Computed values

compound & space group & system & functional & remark & result & measured \\
\hline
tetragonal SrCdSi$_{3}$ (strontium cadmium silicide) & I4mm, #107 & - & DFT (PBE) & - & crystal density 4.368 g cm⁻³; mean distance to the closest neighbouring atom 2.708 Å; a-axis length 4.639 Å; average distance from the Cd site to its 5 nearest neighbors 2.701 Å & - \\
WMoSe6 & P4/mmm & - & r2SCAN meta-GGA & - & crystal density 5.262 g cm⁻³; mean distance to the closest neighbouring atom 2.453 Å; a-axis length 4.915 Å; c 9.843 Å; average distance from the Se site to its 2 nearest neighbors 2.459 Å & - \\
cubic indium suboxide & Pn$\bar{3}$m, #224 & - & DFT-LDA & doubtful & crystal density 6.651 g cm⁻³ & In2O (phase not stated): density 6.99 g/cm³ \\
monoclinic TaVO$_{5}$ (tantalum vanadium oxide) & P2/m, #10 & under 15 GPa pressure & DFT (PBEsol) & - & crystal density 6.905 g cm⁻³; mean distance to the closest neighbouring atom 1.826 Å; distance from vanadium to the closest atom in its first coordination shell 1.756 Å; maximum first-shell V–neighbour separation r$_{max}$ 2.052 Å; ΔV/V$_{0}$ -14.11 % & - \\
orthorhombic ZnIn$_{2}$S$_{2}$Se$_{2}$ & Cmm2, #35 & - & DFT-LDA & - & crystal density 5.085 g cm⁻³; mean distance to the closest neighbouring atom 2.393 Å; a-axis length 7.798 Å; b-axis length 8.013 Å; c 5.404 Å; average distance from the In site to its 4 nearest neighbors 2.520 Å & - \\
rhombohedral PTO & R3m, #160 & - & DFT (PBEsol) & - & crystal density 8.174 g cm⁻³; mean distance to the closest neighbouring atom 1.996 Å; a-axis length 5.561 Å; c 6.897 Å; average distance from the Pb site to its 12 nearest neighbors 2.806 Å & PbTiO3 (macedonite, tetragonal perovskite, P4mm): density 7.82 g/cm³ \\
rhombohedral YScTe$_{2}$ (yttrium scandium telluride) & R$\bar{3}$m, #166 & - & DFT (PBEsol) & - & crystal density 6.146 g cm⁻³; mean distance to the closest neighbouring atom 2.944 Å; a-axis length 4.197 Å; c 20.68 Å; average distance from the Y site to its 6 nearest neighbors 3.036 Å & - \\
wurtzite aluminum phosphide & P6$_{3}$mc, #186 & - & DFT (PBEsol) & - & crystal density 2.355 g cm⁻³; mean distance to the closest neighbouring atom 2.365 Å; a-axis length 3.859 Å; c 6.336 Å; average distance from the Al site to its 4 nearest neighbors 2.368 Å & AlP (cubic, F-43m): density 2.4 g/cm³ (300 K) \\
orthorhombic silicon carbide & Pmma, #51 & - & DFT (PBE) & - & crystal density 3.102 g cm⁻³; mean distance to the closest neighbouring atom 1.765 Å; a-axis length 2.624 Å; b-axis length 3.419 Å; c 4.785 Å; average distance from the C site to its 4 nearest neighbors 1.765 Å & SiC (hexagonal, P63mc): density 3.2 g/cm³ (300 K) \\
CoAgAl2 & P4/mmm & - & DFT (PBEsol) & - & crystal density 6.731 g cm⁻³; mean distance to the closest neighbouring atom 2.540 Å; a-axis length 2.854 Å; c 6.686 Å; average distance from the Ag site to its 14 nearest neighbors 2.898 Å & - \\
tetragonal LuIn$_{2}$Ge (lutetium indium germanide) & P4/mmm, #123 & - & DFT (PBEsol) & - & crystal density 9.180 g cm⁻³; mean distance to the closest neighbouring atom 3.008 Å; a-axis length 4.254 Å; c 4.770 Å; average distance from the Ge site to its 12 nearest neighbors 3.133 Å & - \\
gamma-copper iodide & F$\bar{4}$3m, #216 & - & DFT (PBE) & - & crystal density 5.548 g cm⁻³ & density 5.63 g/cm³ (298 K) \\
monoclinic MoReS$_{4}$ (molybdenum rhenium sulfide) & Cm, #8 & - & PBE+D3(BJ) & - & crystal density 6.658 g cm⁻³; mean distance to the closest neighbouring atom 2.386 Å; a-axis length 12.15 Å; b-axis length 3.119 Å; c 5.464 Å; lattice angle β of the conventional cell 98.76 deg & - \\
orthorhombic Hf$_{2}$NSe & Pmm2, #25 & - & DFT (PBE) & - & crystal density 11.68 g cm⁻³; mean distance to the closest neighbouring atom 2.451 Å; a-axis length 3.186 Å; b-axis length 3.306 Å; c 6.077 Å; average distance from the Se site to its 6 nearest neighbors 2.703 Å & - \\
hexagonal potassium phosphide & P6$_{3}$/mmc, #194 & - & DFT (PBE) & - & crystal density 1.711 g cm⁻³; mean distance to the closest neighbouring atom 3.317 Å; a-axis length 5.728 Å; c 10.13 Å; average distance from the P site to its 11 nearest neighbors 3.544 Å & a = 5.69 Å (hexagonal) \\
orthorhombic VWC$_{2}$ (vanadium tungsten carbide) & Pmm2, #25 & - & r2SCAN meta-GGA & - & crystal density 10.87 g cm⁻³; mean distance to the closest neighbouring atom 2.151 Å; a-axis length 2.766 Å; b-axis length 2.874 Å; c 4.975 Å; average distance from the V site to its 6 nearest neighbors 2.146 Å & - \\
FeB & Pnma & spins alternating (010) planes & DFT (PBEsol) & - & crystal density 7.168 g cm⁻³; mean distance to the closest neighbouring atom 1.954 Å & FeB (orthorhombic, Pnma): density 6.7 g/cm³ \\
hexagonal niobium monocarbide & P6$_{3}$/mmc, #194 & - & DFT (PBE) & - & crystal density 7.740 g cm⁻³; mean distance to the closest neighbouring atom 2.242 Å; a-axis length 3.118 Å; c 5.346 Å; average distance from the C site to its 6 nearest neighbors 2.242 Å & NbC (cubic, Fm-3m): density 7.82 g/cm³ (theoretical (fully dense)) \\
tetragonal LaBeSbO & P4/nmm, #129 & - & DFT (PBE) & - & crystal density 5.929 g cm⁻³; mean distance to the closest neighbouring atom 2.465 Å; a-axis length 4.119 Å; c 9.434 Å; average distance from the Be site to its 8 nearest neighbors 2.727 Å & - \\
rhombohedral GeAl$_{2}$Te$_{4}$ & R$\bar{3}$m, #166 & - & r2SCAN+D3(BJ) & - & crystal density 5.468 g cm⁻³; mean distance to the closest neighbouring atom 2.728 Å; a-axis length 3.917 Å; c 43.67 Å; average distance from the Al site to its 3 nearest neighbors 2.664 Å & - \\
orthorhombic intermetallic CuGaCd & Pmmm, #47 & - & DFT (PBEsol) & - & crystal density 7.675 g cm⁻³; mean distance to the closest neighbouring atom 2.562 Å; a-axis length 2.787 Å; b-axis length 4.151 Å; c 4.594 Å; average distance from the Cd site to its 4 nearest neighbors 2.687 Å & - \\
cubic manganese & Im$\bar{3}$m, #229 & - & DFT (PBEsol) & - & crystal density 8.790 g cm⁻³; mean distance to the closest neighbouring atom 2.380 Å; a-axis length 2.748 Å; average distance from the Mn site to its 8 nearest neighbors 2.380 Å & Mn (cubic): density 7.42 g/cm³ (298 K) \\
hexagonal hafnium nitride & P6$_{3}$/mmc, #194 & - & DFT (PBE) & - & crystal density 13.05 g cm⁻³; mean distance to the closest neighbouring atom 2.310 Å; a-axis length 3.156 Å; average distance from the Hf site to its 6 nearest neighbors 2.310 Å & HfN (Fm-3m): density 14 g/cm³ \\
tetragonal InLiO (indium lithium oxide) & P$\bar{4}$2m, #111 & - & DFT (PBE) & - & crystal density 4.443 g cm⁻³; mean distance to the closest neighbouring atom 2.020 Å; a-axis length 4.849 Å; c 8.758 Å; average distance from the Li site to its 2 nearest neighbors 1.866 Å & - \\
In4Ga3N6As & R3m & - & DFT (PBEsol) & - & crystal density 6.479 g cm⁻³; mean distance to the closest neighbouring atom 2.070 Å; a-axis length 3.314 Å; c 66.90 Å; average distance from the N site to its 4 nearest neighbors 2.062 Å & - \\
orthorhombic Sr$_{2}$ZrPbO$_{6}$ (strontium zirconium lead oxide) & Pmm2, #25 & - & DFT (PBEsol) & - & crystal density 6.443 g cm⁻³; mean distance to the closest neighbouring atom 2.166 Å; a-axis length 4.148 Å; b-axis length 8.310 Å; c 4.259 Å; average distance from the Pb site to its 5 nearest neighbors 2.108 Å & - \\
tetragonal Ba$_{6}$VSiO$_{10}$ & I$\bar{4}$2m, #121 & - & DFT (PBEsol) & - & crystal density 5.802 g cm⁻³; mean distance to the closest neighbouring atom 2.150 Å; a-axis length 7.262 Å; c 11.54 Å; average distance from the V site to its 4 nearest neighbors 1.775 Å & - \\
trigonal Cd$_{6}$S$_{5}$Se & P3m1, #156 & - & DFT (PBEsol) & - & crystal density 4.987 g cm⁻³; mean distance to the closest neighbouring atom 2.534 Å; a-axis length 4.154 Å; c 20.36 Å; average distance from the Cd site to its 4 nearest neighbors 2.545 Å & - \\
trigonal ZrWSe$_{2}$Te$_{2}$ & P3m1, #156 & - & PBE+D3(BJ) & - & crystal density 7.976 g cm⁻³; mean distance to the closest neighbouring atom 2.676 Å; a-axis length 3.521 Å; c 13.34 Å; average distance from the Zr site to its 6 nearest neighbors 2.770 Å & - \\
rock-salt SrSe & Fm-3m & +1% biaxial strain in the (001) plane & DFT (PBEsol) & - & crystal density 4.574 g cm⁻³; mean distance to the closest neighbouring atom 3.089 Å; distance from strontium to the closest atom in its first coordination shell 3.089 Å; maximum first-shell Sr–neighbour separation r$_{max}$ 3.129 Å; out-of-plane strain normal to (001) -0.276 % & unstrained SrSe (Fm-3m): density 4.54 g/cm³ \\
2H-WSSe & P63mc & - & PBE+D3(BJ) & - & crystal density 8.794 g cm⁻³; mean distance to the closest neighbouring atom 2.452 Å; a-axis length 3.216 Å; c 12.44 Å; average distance from the W site to its 6 nearest neighbors 2.472 Å & - \\
BaMoS3 & P63/mmc & - & DFT (PBEsol) & - & crystal density 4.977 g cm⁻³; mean distance to the closest neighbouring atom 2.603 Å; a-axis length 6.641 Å; c 5.756 Å; average distance from the Mo site to its 6 nearest neighbors 2.424 Å & - \\